DFT-HSE06 gives tetragonal Ba₃Lu₂S₆ (space group I4/mmm, tetragonal) an onset energy of strong light absorption (abs. coeff. 10/μm) of 3.834 eV, a reflectance (589 nm) of 15.72 %, a RI at 589 nm of 2.314, an extinction coefficient κ (λ = 589 nm) of 0.000, a RI at 193 nm of 2.223 and an extinction coefficient κ (λ = 193 nm) of 1.326.
DFT-PBEsol gives trirutile ZnTa₂O₆ (+1.5% biaxial strain in (100), no Poisson relaxation) an onset energy of strong light absorption (abs. coeff. 10/μm) of 3.371 eV, a reflectance (589 nm) of 19.68 %, a RI at 589 nm of 2.595, an extinction coefficient κ (λ = 589 nm) of 0.000, a RI at 193 nm of 1.591 and an extinction coefficient κ (λ = 193 nm) of 1.254.
DFT-HSE06 predicts that tetragonal LaBi₂O₄Cl (space group P4/mmm, tetragonal) has an onset energy of strong light absorption (abs. coeff. 10/μm) of 4.199 eV, a reflectance (589 nm) of 15.53 %, a RI at 589 nm of 2.301, an extinction coefficient κ (λ = 589 nm) of 0.000, a RI at 193 nm of 2.769 and an extinction coefficient κ (λ = 193 nm) of 1.256.
DFT-r2SCAN predicts that tetragonal Cu₂BiAlSe₄ (space group I-42m, tetragonal) has an onset energy of strong light absorption (abs. coeff. 10/μm) of 1.637 eV, a reflectance (589 nm) of 36.48 %, a RI at 589 nm of 3.717, an extinction coefficient κ (λ = 589 nm) of 1.075, a RI at 193 nm of 1.797 and an extinction coefficient κ (λ = 193 nm) of 1.581.
EV93 predicts that trigonal Li₂AgF₃ (space group P-3m1, trigonal) (under 3 GPa) has an onset energy of strong light absorption (abs. coeff. 10/μm) of 4.201 eV, a reflectance (589 nm) of 7.214 %, a RI at 589 nm of 1.734, an extinction coefficient κ (λ = 589 nm) of 0.000, a RI at 193 nm of 1.576 and an extinction coefficient κ (λ = 193 nm) of 0.688.
DFT-HSE06 predicts that rhombohedral LiVO₃ (space group R-3, rhombohedral) has an onset energy of strong light absorption (abs. coeff. 10/μm) of 4.402 eV, a reflectance (589 nm) of 15.33 %, a RI at 589 nm of 2.287, an extinction coefficient κ (λ = 589 nm) of 0.000, a RI at 193 nm of 1.826 and an extinction coefficient κ (λ = 193 nm) of 0.942.
DFT-r2SCAN predicts that orthorhombic Be₂Zn₂STe₃ (space group Pmm2, orthorhombic) has an onset energy of strong light absorption (abs. coeff. 10/μm) of 3.266 eV, a reflectance (589 nm) of 23.79 %, a RI at 589 nm of 2.904, an extinction coefficient κ (λ = 589 nm) of 0.009, a RI at 193 nm of 2.050 and an extinction coefficient κ (λ = 193 nm) of 2.630.
r2SCAN-L predicts that tetragonal YNbO4 (space group I41/a) (+2% biaxial strain in the (001) plane) has an onset energy of strong light absorption (abs. coeff. 10/μm) of 4.224 eV, a reflectance (589 nm) of 15.80 %, a RI at 589 nm of 2.319, an extinction coefficient κ (λ = 589 nm) of 0.000, a RI at 193 nm of 2.485 and an extinction coefficient κ (λ = 193 nm) of 0.854.